The N_O-Sb_Sn associate in tetragonal rutile tin(IV) oxide (charge +1, spin 1/2, about Cs symmetry, nucleus: Sb with 5 O at 1.98 to 2.01 Å and 1 N at 2.07 Å, part of the defect, 2.07 Å from the atom with the most spin) was studied in HSE06, where its e²qQ/h for ¹²¹Sb equals 125 MHz, its asymmetry parameter of the electric-field-gradient (EFG) tensor equals 0.08, its net unpaired spin inside the atomic Voronoi polyhedron equals -0.006 electrons, its s contribution to the site's PAW-sphere spin magnetisation equals -0.006 electrons, its net p-electron spin within the atom's projector augmented-wave sphere equals -0.010 electrons and its d-orbital spin population in the atom's PAW sphere equals 0.001 electrons.